According to r²SCAN, Ba2Pd6GeB [R-3m] has a colour CIELAB (L*) of 77, a colour CIELAB (a*) of -3, a colour CIELAB (b*) of 10 and a colour CIELAB (C*) of 10.